DFT results

compound; case; method; length of the Pt–C bond that is cleaved in the reaction [Å]; Pt-C Mayer bond order (bond broken by the reaction); length of the H–F bond that is cleaved in the reaction [Å]; H-F Mayer bond order (bond broken by the reaction); Pt-F bond distance (bond that forms during the reaction) [Å]; bond order (Mayer) of the Pt–F bond formed on going from reactants to products
reactant complex of the gas-phase protolysis Pt(CH3)CpF2 + HF → PtCpF3 + CH4; singlet spin state; ωB97X-D3(BJ); 2.04; 0.91; 0.97; 0.84; 3.45; 0.04